Hf3VO8 (Pmmm) was studied in DFT-PBEsol, where its magnetic moment per atom equals 0.08 μB/atom.
Na2FeO4 (Cmcm) (-0.8% biaxial strain in the (001) plane) was studied in DFT-r2SCAN, where its magnetic moment per atom equals 0.29 μB/atom.
orthorhombic Ni2CoFeB2 (Fmm2, orthorhombic) was studied in DFT (LDA), where its magnetic moment per atom equals 0.57 μB/atom.
Within DFT-r2SCAN, hexagonal Co3Ge2 (P-6m2, hexagonal) is found to have a magnetic moment per atom of 0.61 μB/atom.